Calculated properties

orthorhombic AlZr3N [Cmcm], (110) slab, 9.6 Å film
functional: r2SCAN+SOC
calculated band gap: 0.00 eV